Calculated properties

* ScGe₂SbTe₅ [P3m1, trigonal], Zr-on-Sc substitution, 1 of 4 replaced: rev-vdW-DF2 substitution energy E_sub 1.13 eV
* NiAg [P-6m2, hexagonal], (11-20) face, d_slab = 9.6 Å: DFT (PBE) (remark: doubtful) magnetization M 0.19 Bohr magnetons per atom
* WMo2C3 [P-6m2], Cr substituting for W, 1 in 4: DFT (LDA) N(E) within ~0.4 eV of EF 0.219 states/eV per atom
* TiTaCN [R3m, rhombohedral], (11-20) face, d_slab = 4.6 Å: DFT (r2SCAN) surface energy σ 3.33 J/m²
* Cd₃SSeTe [Imm2, orthorhombic]: DFT (PBE) bulk modulus K 44 GPa
* NbZrO₄ [P-4m2, tetragonal], neutral O vacancy (10-fold site), 24-atom supercell, referenced to the pure elements: DFT (PBEsol) defect formation energy 5.02 eV
* ordered In₀.₂Ga₀.₈As₀.₈Sb₀.₂ [R3m, rhombohedral]: DFT (PBEsol) G_VRH 33.75 GPa, isotropic Young's modulus in the Voigt–Reuss–Hill (VRH) scheme 85.50 GPa, elastic modulus C11 109.7 GPa, elastic modulus C12 39.78 GPa, elastic modulus C13 32.02 GPa, elastic modulus C33 123.2 GPa
* FeCoAs2 [Pmn21], (100) surface, 6.8 Å film: DFT (PBE) (remark: doubtful) workfunction 4.49 eV